Simulation summary

Calculations on Ba3LaBiS6 (space group R-3c) with DFT-HSE06 yield a calculated energy gap of 2.8 eV.

With DFT-HSE06, we obtain for KCl5 (space group Cm) a calculated energy gap of 3.7 eV.